At the r2SCAN level, a neutral Ga monovacancy (VGa) (site 6 of 8) in monoclinic ordered GaP0.375As0.625 [Cm, No. 8] (32 atoms per supercell) shows a mean outward shift of the defect site's first shell of neighbours of -0.179 Å and a largest shift of a host atom of 0.201 Å.
At the r2SCAN level, Cu substituting for Cd in CdInGaO4 [Cm] (1 in 4) shows a net spin moment of the cell of 1 μB and a largest spin moment on one atom of 0.681 μB.